Computed values

We ran DFT (r2SCAN) on an In atom (bonded to 6 O; 3.68 Å from the defect) at an O vacancy (charge +2; the missing O was bonded to 2 In and 1 Ga; nearest metals Ga at 2.1 Å, In at 2.2 Å, In at 2.3 Å, In at 3.2 Å and Zn at 3.3 Å) in amorphous In-Ga-Zn oxide (In:Ga:Zn = 3:1:1) (remark: such values missed their lab check, which had only other elements; a learned potential made the glass; includes a lasting rearrangement of the glass) and found that its ¹¹⁵In quadrupolar coupling constant C_Q is -260 MHz and its quadrupolar asymmetry parameter η_Q is 0.80.
We ran HSE06 on r2SCAN geometries on an In atom (bonded to 5 O; 3.63 Å from the defect) at an O vacancy holding two H (charge +2; as one H on metal and a hydroxyl; the missing O was bonded to 3 In and 1 Zn; nearest metals Zn at 1.7 Å, In at 2.0 Å, In at 2.6 Å, In at 3.0 Å and In at 3.6 Å) in a-In-Zn-O (cation ratio In:Zn = 1:3) (remark: such values missed their lab check, which had only other elements; a learned potential made the glass) and found that its ¹¹⁵In quadrupolar coupling constant C_Q is -268 MHz.
When an In atom (bonded to 4 O; 2.73 Å from the defect) at an O vacancy holding two H (charge +2; as one H on metal and a hydroxyl; the missing O was bonded to 3 In and 1 Ga; nearest metals Ga at 2.0 Å, In at 2.1 Å, In at 2.2 Å, In at 2.4 Å and In at 3.6 Å) in a-In-Ga-O (cation ratio In:Ga = 3:1) is calculated with HSE06 on r2SCAN geometries (remark: such values missed their lab check, which had only other elements; a learned potential made the glass), the ¹¹⁵In quadrupolar coupling constant C_Q is 206 MHz.
We ran HSE06 on r2SCAN geometries on an In atom (bonded to 6 O; 3.31 Å from the defect) at interstitial H (charge -1; as H on metal; nearest metals Zn at 1.6 Å, In at 1.9 Å, In at 3.1 Å, In at 3.3 Å and Zn at 3.5 Å) in amorphous In-Ga-Zn oxide (In:Ga:Zn = 2:1:3) (remark: such values missed their lab check, which had only other elements; a learned potential made the glass; usually not the lowest form at this charge) and found that its ¹¹⁵In quadrupolar coupling constant C_Q is 234 MHz.
When an In atom (bonded to 5 O; 3.94 Å from the defect) at an O vacancy holding two H (charge 0; as two H on metals; the missing O was bonded to 4 In; nearest metals In at 2.1 Å, In at 2.2 Å, In at 2.4 Å, In at 2.9 Å and In at 3.9 Å) in amorphous In2O3 is calculated with HSE06 on r2SCAN geometries (remark: such values missed their lab check, which had only other elements; a learned potential made the glass; the sign means little, as η is near 1), the ¹¹⁵In quadrupolar coupling constant C_Q is -172 MHz.
We ran HSE06 on r2SCAN geometries on an In atom (bonded to 6 O; 2.59 Å from the defect) at interstitial H (charge +1; as a hydroxyl; nearest metals In at 2.6 Å, In at 2.6 Å, Ga at 2.6 Å, Ga at 2.7 Å and In at 3.0 Å) in a-InGaZnO (In:Ga:Zn = 3:2:1) (remark: such values missed their lab check, which had only other elements; a learned potential made the glass; the sign means little, as η is near 1) and found that its ¹¹⁵In quadrupolar coupling constant C_Q is -111 MHz.
We ran HSE06 on r2SCAN geometries on an In atom (neighbours O at 2.07, 2.11, 2.11, 2.21 and 2.47 Å; nearest metal In at 3.05 Å; 2.14 Å from the defect) at an O vacancy (charge +2; the missing O was bonded to 3 In; nearest metals In at 2.1 Å, In at 2.1 Å, In at 2.7 Å, Zn at 3.0 Å and In at 3.8 Å) in a-In-Zn-O (cation ratio In:Zn = 5:1) (remark: such values missed their lab check, which had only other elements; a learned potential made the glass) and found that its ¹¹⁵In quadrupolar coupling constant C_Q is -356 MHz and its quadrupolar asymmetry parameter η_Q is 0.76.
When an In atom (bonded to 5 O; 3.27 Å from the defect) at interstitial H (charge -1; as H on metal; nearest metals Ga at 1.5 Å, Ga at 1.7 Å, Ga at 2.9 Å, In at 3.0 Å and In at 3.3 Å) in amorphous In-Ga oxide (In:Ga = 1:1) is calculated with DFT (r2SCAN) (remark: such values missed their lab check, which had only other elements; a learned potential made the glass; usually not the lowest form at this charge; the sign means little, as η is near 1), the ¹¹⁵In quadrupolar coupling constant C_Q is -199 MHz and the quadrupolar asymmetry parameter η_Q is 0.94.
We ran HSE06 on r2SCAN geometries on an In atom (bonded to 5 O at 2.05 to 2.19 Å) in a-In-Ga-O (cation ratio In:Ga = 1:2) (pristine structure from quench run 4) (remark: such values missed their lab check, which had only other elements; a learned potential made the glass) and found that its ¹¹⁵In quadrupolar coupling constant C_Q is 175 MHz.
When an In atom (neighbours O at 2.13, 2.15, 2.16, 2.16 and 2.22 Å; H at 2.01 Å; nearest metal In at 3.19 Å; 2.01 Å from the defect) at an O vacancy holding one H (charge -1; as H on metal; the missing O was bonded to 3 In; nearest metals In at 2.0 Å, In at 2.1 Å, In at 2.3 Å, In at 3.1 Å and In at 3.3 Å) in a-InGaZnO (In:Ga:Zn = 4:1:1) is calculated with HSE06 on r2SCAN geometries (remark: such values missed their lab check, which had only other elements; a learned potential made the glass; metals trap two of the electrons, and in HSE06 such forms are almost never as stable as charge +1; includes a lasting rearrangement of the glass), the ¹¹⁵In quadrupolar coupling constant C_Q is -97 MHz and the quadrupolar asymmetry parameter η_Q is 0.64.
When an In atom (bonded to 6 O at 2.11 to 2.40 Å) in a-In-Zn-O (cation ratio In:Zn = 1:2) (pristine structure from quench run 4) is calculated with DFT (r2SCAN) (remark: such values missed their lab check, which had only other elements; a learned potential made the glass), the ¹¹⁵In quadrupolar coupling constant C_Q is -189 MHz and the quadrupolar asymmetry parameter η_Q is 0.80.
When an In atom (bonded to 5 O; 3.59 Å from the defect) at an O vacancy holding two H (charge 0; as two H on metals; the missing O was bonded to 2 Ga and 1 Zn; nearest metals Ga at 1.7 Å, Zn at 2.6 Å, Ga at 2.6 Å, Ga at 3.1 Å and Ga at 3.1 Å) in a-InGaZnO (In:Ga:Zn = 1:2:1) is calculated with LAK on r2SCAN geometries (remark: such values missed their lab check, which had only other elements; a learned potential made the glass; includes a lasting rearrangement of the glass), the ¹¹⁵In quadrupolar coupling constant C_Q is -109 MHz.
We ran DFT (r2SCAN) on an In atom (bonded to 5 O at 2.07 to 2.17 Å) in a-InGaZnO (In:Ga:Zn = 5:1:3) (pristine structure from quench run 6) (remark: such values missed their lab check, which had only other elements; a learned potential made the glass) and found that its ¹¹⁵In quadrupolar coupling constant C_Q is -211 MHz and its quadrupolar asymmetry parameter η_Q is 0.70.
When an In atom (bonded to 5 O; 3.42 Å from the defect) at interstitial H (charge +1; as a hydroxyl; nearest metals In at 2.5 Å, In at 2.6 Å, In at 2.7 Å, Ga at 2.7 Å and Zn at 3.0 Å) in a-InGaZnO (In:Ga:Zn = 5:1:6) is calculated with DFT (r2SCAN) (remark: such values missed their lab check, which had only other elements; a learned potential made the glass), the ¹¹⁵In quadrupolar coupling constant C_Q is -138 MHz and the quadrupolar asymmetry parameter η_Q is 0.49.
When an In atom (with a share of the trapped electrons; neighbours O at 2.18, 2.19, 2.22 and 2.41 Å; nearest metal Zn at 2.59 Å; 2.67 Å from the defect) at interstitial H (charge -1; as a hydroxyl; nearest metals Zn at 2.4 Å, Zn at 2.4 Å, Ga at 2.6 Å, In at 2.7 Å and Ga at 3.0 Å) in a-InGaZnO (In:Ga:Zn = 1:3:6) is calculated with HSE06 on r2SCAN geometries (remark: such values missed their lab check, which had only other elements; a learned potential made the glass; metals trap two of the electrons, and in HSE06 such forms are almost never as stable as charge +1; includes a lasting rearrangement of the glass), the ¹¹⁵In quadrupolar coupling constant C_Q is -399 MHz and the quadrupolar asymmetry parameter η_Q is 0.29.
We ran HSE06 on r2SCAN geometries on an In atom (bonded to 5 O; 2.66 Å from the defect) at an O vacancy (charge +2; the missing O was bonded to 1 In and 3 Zn; nearest metals Zn at 1.8 Å, Zn at 2.0 Å, In at 2.7 Å, Zn at 2.7 Å and In at 3.3 Å) in a-In-Zn-O (cation ratio In:Zn = 2:1) (remark: such values missed their lab check, which had only other elements; a learned potential made the glass) and found that its ¹¹⁵In quadrupolar coupling constant C_Q is -339 MHz.